DFT results

r2SCAN gives interstitial H in a-InGaZnO4 at a reduced density of 5.24 g/cm³ (N = 168 atoms, sample 5, EF − E_CBM = 0, with respect to ½H2) (remark: a learned potential made the glass; the activation energy is too high, to judge by measurements) an E_f + Em (lowest formation energy, long-range migration barrier), q = +1 of 0.16 eV.